DFT results

a-Si3N4 with 4.3 NH2/nm² and 4.3 NH/nm², etch step (*N)3Si(NH2) + HF(g) + H2O(g) → (*N)2SiF(NH2) + *NH + H2O(g) (HF breaking the Si-N back bond, with H2O as the proton's relay), at the Si that starts bonded to N at 1.72, N at 1.75, N at 1.77 and N at 1.77 Å, whose 1.77 Å bond breaks, 1.16 nm² cell
functional: r2SCAN+rVV10
remark: its edge-sharing tetrahedra may be unusually reactive; one patch of a glass that a learned potential made; one site of one small amorphous model; the surface is metastable, as it has a lower form
slab HOMO energy vs. vacuum after reaction, with any gas-phase product removed: -4.69 eV
position of the slab's lowest empty electronic level after the step and loss of any gaseous product (vacuum level set to zero): -0.80 eV
Δμ per cell along the outward normal (final minus initial surface, any gaseous product removed): -0.14 e Å

Ge(100)-(2×1):Br with one Br per dimer atom, etch step (*Ge)2(*GeBr)GeBr + Br2(g) → (*Ge)2GeBr2 + *GeBr2 (Br2 breaking the Ge-Ge dimer bond), 1.28 nm² cell
functional: r2SCAN+rVV10
remark: its k-points omit Γ, so the gap may be too wide
highest occupied orbital energy of the initial slab on the absolute vacuum scale: -6.05 eV
energy of the lowest unoccupied state of the initial slab, referenced to vacuum: -4.78 eV

Si0.5Ge0.5(100)-(2×1):Cl (one Cl per dimer atom), etch step (*Ge)2(*SiCl)GeCl + H(g) → (*Ge)(*SiCl)GeHCl + *Ge• (H• breaking the Ge-Ge back bond), at a site with one Ge that starts bonded to Cl at 2.16, Ge at 2.44, Ge at 2.45 and Si at 2.47 Å, whose 2.45 Å bond breaks, 1.22 nm² cell
functional: r2SCAN+rVV10
remark: its k-points omit Γ, so the gap may be too wide; one random arrangement of the alloy
highest occupied orbital energy of the initial slab on the absolute vacuum scale: -6.30 eV
energy of the lowest unoccupied state of the initial slab, referenced to vacuum: -4.82 eV

Si(100)-(2×1), with one F on each dimer atom, etch step (*O)2(*SiF)SiF + HF(g) → (*O)(*SiF)SiF2 + *OH (HF breaking the Si-O back bond; O inserted in two of its back bonds), 1.18 nm² cell
functional: r2SCAN+rVV10
remark: its k-points omit Γ, so the gap may be too wide
highest occupied orbital energy of the initial slab on the absolute vacuum scale: -6.78 eV
energy of the lowest unoccupied state of the initial slab, referenced to vacuum: -5.24 eV